Task: estimate the transition-state theory on HSE06-D3(BJ)//r2SCAN+rVV10 result for the etch step H2O2(g) → H2O (near the surface, with no covalent bond to it) + O (on a further Si and a further H), with the surface's Si-H parted (the first reaction of H2O2 near the Si-Si back bond of (*Si)Si(OH)3; once the site has reacted with 2 H2O) on H-terminated Si(111) (one H per surface Si atom) (simulation box with 1.15 nm² in-plane area) (remark: r2SCAN+rVV10 missed its lab check on barriers; another bond may react more easily).
Answer: common logarithm of the rate in s⁻¹ per empty site for crossing the barrier from the gas at 1 Torr and 25 °C -7.8, common logarithm of the rate in s⁻¹ per empty site for crossing the barrier from the gas at 1 Torr and 250 °C -4.0, common logarithm of the rate in s⁻¹ per empty site for crossing the barrier from the gas at 1 Torr and 600 °C -1.9, log10(k/s⁻¹) for barrier crossing from the adsorbed state at 25 °C -5.2, log10(k/s⁻¹) for barrier crossing from the adsorbed state at 250 °C 2.2 and log10(k/s⁻¹) for barrier crossing from the adsorbed state at 600 °C 6.2

Q: What does transition-state theory on r2SCAN+rVV10 give for the reaction Al(CH3)3(g) → Al(CH3)2* + CH3* (dissociative adsorption; Al(CH3)2 goes to the As atom and CH3 to the In atom) at two bonded surface atoms (bare In and bare As) on clean (110) surface of InAs (slab model with a 1.57 nm² lateral cell) (remark: this method missed its lab check on barriers)?
A: The lg(r/s⁻¹) per free surface site, gas → TS, 1 Torr, 400 °C is 4.6, the lg(r/s⁻¹) per free surface site, gas → TS, 1 Torr, 550 °C is 3.8, the lg(r/s⁻¹) per free surface site, gas → TS, 1 Torr, 700 °C is 3.3, the log10(k/s⁻¹) from the adsorbed state at 400 °C is 8.8, the log10(k/s⁻¹) from the adsorbed state at 550 °C is 9.5 and the log10(k/s⁻¹) from the adsorbed state at 700 °C is 10.1.

Q: What does transition-state theory on r2SCAN+rVV10 give for the etch step (*O)3SiF + COF2(g) → (*O)2SiF2 + *OCOF (COF2 breaking the Si-O back bond) on F-terminated α-cristobalite SiO2(101) (4.9 F nm⁻²) (simulation box with 1.63 nm² in-plane area) (remark: this method missed its lab check on barriers)?
A: The common logarithm of the rate in s⁻¹ per empty site for crossing the barrier from the gas at 1 Torr and 25 °C is -26.3, the common logarithm of the rate in s⁻¹ per empty site for crossing the barrier from the gas at 1 Torr and 250 °C is -14.7, the common logarithm of the rate in s⁻¹ per empty site for crossing the barrier from the gas at 1 Torr and 600 °C is -8.3, the log10(k/s⁻¹) for barrier crossing from the adsorbed state at 25 °C is -20.7, the log10(k/s⁻¹) for barrier crossing from the adsorbed state at 250 °C is -7.3 and the log10(k/s⁻¹) for barrier crossing from the adsorbed state at 600 °C is -0.1.

Task: estimate the transition-state theory on HSE06-D3(BJ)//r2SCAN+rVV10 result for the etch step (*N)2(*NH)SiF + HF(g) → (*N)(*NH)SiF2 + *NH (HF breaking the Si-N back bond (to *N), with a neighbouring group of the surface as the proton's relay) on β-phase Si3N4(0001) with mixed surface termination, 6.0 NH2 plus 6.0 NH per nm² (periodic surface cell, 1.50 nm² in area) (remark: r2SCAN+rVV10 missed its lab check on barriers).
Answer: log10 of the pseudo-first-order rate constant in s⁻¹ per free site, from the gas at 1 Torr and 250 °C -12.9, log10 of the pseudo-first-order rate constant in s⁻¹ per free site, from the gas at 1 Torr and 600 °C -6.8, log10(k/s⁻¹) from the adsorbed state at 25 °C -26.1, log10(k/s⁻¹) from the adsorbed state at 250 °C -9.5 and log10(k/s⁻¹) from the adsorbed state at 600 °C -0.7

Q: What does transition-state theory on RPBE//r2SCAN+rVV10 give for the etch step (*Ge)3GeCl + NH3(g) → (*Ge)3Ge(NH2) + HCl(g) (NH3 replacing Cl) on Ge(111), with one Cl on each top Ge atom (1.25 nm² cell) (remark: r2SCAN+rVV10 missed its lab check on barriers; other bonds change too)?
A: The common logarithm of the rate in s⁻¹ per empty site for crossing the barrier from the gas at 1 Torr and 25 °C is -15.8, the common logarithm of the rate in s⁻¹ per empty site for crossing the barrier from the gas at 1 Torr and 250 °C is -8.3 and the common logarithm of the rate in s⁻¹ per empty site for crossing the barrier from the gas at 1 Torr and 600 °C is -4.2.

Task: estimate the transition-state theory on rev-vdW-DF2//r2SCAN+rVV10 result for the ligand transfer F* + NbCl5 → Cl* + NbFCl4, which hands Cl to a top Hf atom (originally bonded to 5 F and 3 O) on fluorinated m-HfO2(-111) with 18.3 F/nm² (periodic surface cell, 1.31 nm² in area) (remark: r2SCAN+rVV10 missed its lab check on barriers; a higher saddle may lie on the way; the products lie above the transition state; the starting site has a lower form; the surface is metastable, as it has a lower form).
Answer: log10 of the pseudo-first-order rate constant in s⁻¹ per free site, from the gas at 1 Torr and 150 °C -4.4, log10 of the pseudo-first-order rate constant in s⁻¹ per free site, from the gas at 1 Torr and 250 °C -3.7, log10 of the pseudo-first-order rate constant in s⁻¹ per free site, from the gas at 1 Torr and 350 °C -3.2, log10(k/s⁻¹) from the adsorbed state at 150 °C 3.3, log10(k/s⁻¹) from the adsorbed state at 250 °C 5.0 and log10(k/s⁻¹) from the adsorbed state at 350 °C 6.1

Q: What does transition-state theory on r2SCAN+rVV10 give for the reaction N-H* + AlMe2Cl → N-AlMeCl* + CH4 (first ligand exchange) on NH2- and H-covered AlN(10-10), each outermost Al bearing one NH2 and each outermost N one H (slab model with a 0.93 nm² lateral cell) (remark: this method missed its lab check on barriers)?
A: The lg(r/s⁻¹) per free surface site, gas → TS, 1 Torr, 400 °C is 3.3, the log10(k/s⁻¹) from the adsorbed state at 100 °C is -2.7, the log10(k/s⁻¹) from the adsorbed state at 200 °C is 0.6, the log10(k/s⁻¹) from the adsorbed state at 300 °C is 2.7 and the log10(k/s⁻¹) from the adsorbed state at 400 °C is 4.2.

Task: estimate the transition-state theory on RPBE//r2SCAN+rVV10 result for the reaction PH3(g) → PH2* + H* (dissociative adsorption) at the two atoms of one dimer (bare Si and bare Si) on clean Si0.5Ge0.5(001)-(2×1) at the in-plane lattice constant of Si (−2.0% strain) (slab model with a 2.36 nm² lateral cell) (remark: r2SCAN+rVV10 missed its lab check on barriers; one random arrangement of the alloy).
Answer: lg(r/s⁻¹) per free surface site, gas → TS, 1 Torr, 400 °C 1.1, lg(r/s⁻¹) per free surface site, gas → TS, 1 Torr, 600 °C 1.4, lg(r/s⁻¹) per free surface site, gas → TS, 1 Torr, 800 °C 1.7, lg(r/s⁻¹) per free surface site, gas → TS, 1 Torr, 1000 °C 1.8, log10(k/s⁻¹) from the adsorbed state at 400 °C 6.9 and log10(k/s⁻¹) from the adsorbed state at 600 °C 8.2